Calculated properties

Compound, Symmetry, System, Theory, Result
Pt3Se4Te2, #164, -, PBE+D3(BJ), volume 21.2 Å³/atom
BaCl2F2Sr, #74, -0.5% strain applied along the [010] axis, PBE+D3(BJ), "hole mass (harmonic mean over directions) 1.745 m_e; energy relative to the unstrained cell 0.095 meV/atom; uniaxial stress, positive in tension -0.280 GPa"
calcium lead fluoride (CaPbF4), #166, -, GGA-PBEsol, hole mass (harmonic mean over directions) 4.553 m_e; shear modulus (Hill average) 28.52 GPa; Young's modulus (Hill average) 76.59 GPa; elastic constant C11 111.2 GPa; elastic constant C12 63.60 GPa
zirconium tantalum carbide (Zr2Ta5C7), #12, -, GGA-PBEsol, lowest optical phonon at the zone centre (negative if imaginary) 106.1 cm⁻¹